Calculated properties

Within r²SCAN, Li2AgF6 (space group P42/mnm) is found to have a formation enthalpy of -2.0 eV/atom.